Simulation summary

1. Ag₃Pd₅ (Fmmm, No. 69), (110) surface, t_film = 4.5 Å: DFT (PBEsol) surface energy 1.41 J/m2
2. Ta2VO6 (P-31m), (11-20) surface, 5.2 Å film: LDA+U (remark: doubtful: it includes the strain energy of another functional's geometry) surface energy 1.83 J/m2